Computed values

- [Cu(H3SiO4)2(H2O)3]/[Cu(H3SiO4)2]⁻ + 3 H2O couple in water, ligand, in any protonation state: silicate: ωB97M-V/SMD//B3LYP-D4 with 12 explicit outer waters (remark: the method's mean absolute error on like measurements is 0.19 V) E⁰ vs. standard hydrogen electrode 0.05 V
- the aqueous half-reaction [TiCl(OH)4(H2O)]⁻ + H⁺ + e⁻ ⇌ [TiCl(OH)3(H2O)2]⁻: r2SCAN-D4/SMD//B3LYP-D4 with 12 explicit outer waters (remark: the method's mean absolute error on like measurements is 0.30 V) E⁰ vs. standard hydrogen electrode -0.64 V
- cathodic half-reaction [WO2F3(OH)]²⁻ + e⁻ → [WO2F3(OH)]³⁻ in aqueous medium: LC-ωPBE-D3(BJ)/SMD//B3LYP-D4 with no outer waters and a literature proton hydration energy (remark: the same calculation in ωB97M-V/SMD missed its lab check; the method's mean absolute error on like measurements is 0.44 V) E⁰ vs. standard hydrogen electrode -2.09 V
- [TiOF(OH)3]²⁻, H⁺/[TiF(OH)4]²⁻ couple in aqueous solution: PBE0-D3(BJ)/SMD//B3LYP-D4 with 12 explicit outer waters (remark: the method's mean absolute error on like measurements is 0.19 V) E⁰ vs. standard hydrogen electrode -0.64 V
- [TiOF3(OH)]²⁻, H⁺/[TiF3(OH)2]²⁻ couple in aqueous solution: LC-ωPBE-D3(BJ)/SMD//B3LYP-D4 with no outer waters (remark: the same calculation in ωB97M-V/SMD missed its lab check; the method's mean absolute error on like measurements is 0.44 V) E⁰ vs. standard hydrogen electrode -0.58 V
- aqueous half-reaction [Cu(NO3)3(H2O)3]⁻ + e⁻ ⇌ [Cu(NO3)3(H2O)]²⁻ + 2 H2O, ligand, in any protonation state: nitrate: ωB97M-V/SMD//B3LYP-D4 with 12 explicit outer waters (remark: the method's mean absolute error on like measurements is 0.19 V) E⁰ vs. standard hydrogen electrode 0.10 V
- half-reaction [TiOCl2(H2O)3](aq) + H⁺(aq) + e⁻ ⇌ [TiCl2(OH)(H2O)3](aq): ωB97M-V/C-PCM//B3LYP-D4 with no outer waters (remark: the same calculation in ωB97M-V/SMD missed its lab check; a structure keeps a stray imaginary mode) E⁰ vs. standard hydrogen electrode 0.40 V
- [WOF4(H2O)]/[WOF4(H2O)]⁻ redox pair in water: r2SCAN-D4/SMD//B3LYP-D4 with no outer waters and a literature proton hydration energy (remark: the same calculation in ωB97M-V/SMD missed its lab check; the method's mean absolute error on like measurements is 0.26 V) E⁰ vs. standard hydrogen electrode -0.40 V
- aqueous half-reaction [TiOF4]²⁻ + H2O + H⁺ + e⁻ ⇌ [TiF4(OH)(H2O)]²⁻: r2SCAN-D4/SMD//B3LYP-D4 with 12 explicit outer waters (remark: the method's mean absolute error on like measurements is 0.30 V) E⁰ vs. standard hydrogen electrode -0.75 V
- the aqueous half-reaction [TeOF5(OH)]²⁻ + 2 H⁺ + 2 e⁻ ⇌ [TeF5(OH)]²⁻ + H2O: r2SCAN-D4/SMD//B3LYP-D4 with no outer waters (remark: the same calculation in ωB97M-V/SMD missed its lab check; the method's mean absolute error on like measurements is 0.26 V) E⁰ vs. standard hydrogen electrode 1.14 V
- [TiF2(OH)2(H2O)2]/[TiF2(OH)2(H2O)2]⁻ redox pair in water: ωB97M-V/SMD//B3LYP-D4 with no outer waters and a literature proton hydration energy (remark: this method missed its lab check; the method's mean absolute error on like measurements is 0.49 V) E⁰ vs. standard hydrogen electrode -0.74 V
- cathodic half-reaction [TiOCl2(OH)(H2O)2]⁻ + H⁺ + e⁻ → [TiCl2(OH)2(H2O)2]⁻ in aqueous medium: ωB97M-V/SMD//B3LYP-D4 with no outer waters (remark: this method missed its lab check; the method's mean absolute error on like measurements is 0.49 V) E⁰ vs. standard hydrogen electrode -0.08 V
- monoanion/dianion couple of [TiF2(OH)3(H2O)] in water: r2SCAN-D4/SMD//B3LYP-D4 with no outer waters and a literature proton hydration energy (remark: the same calculation in ωB97M-V/SMD missed its lab check; the method's mean absolute error on like measurements is 0.26 V) E⁰ vs. standard hydrogen electrode -2.20 V
- cathodic half-reaction [WO2F4]²⁻ + e⁻ → [WO2F4]³⁻ in aqueous medium: r2SCAN-D4/SMD//B3LYP-D4 with no outer waters and a literature proton hydration energy (remark: the same calculation in ωB97M-V/SMD missed its lab check; the method's mean absolute error on like measurements is 0.26 V) E⁰ vs. standard hydrogen electrode -2.37 V
- aqueous half-reaction [As(C6H4O2)(OH)4]⁻ + 2 e⁻ ⇌ [AsO2(C6H4O2)]³⁻ + 2 H2O, ligand, in any protonation state: catecholate: ωB97M-V/SMD//B3LYP-D4 with 12 explicit outer waters (remark: the method's mean absolute error on like measurements is 0.19 V) E⁰ vs. standard hydrogen electrode -0.44 V
- aqueous half-reaction [Cu(C6H5O)(H2O)5]⁺ + e⁻ → [Cu(C6H5O)(H2O)2] + 3 H2O, ligand, in any protonation state: phenolate: r2SCAN-D4/SMD//B3LYP-D4 with 12 explicit outer waters (remark: the method's mean absolute error on like measurements is 0.30 V) E⁰ vs. standard hydrogen electrode -0.07 V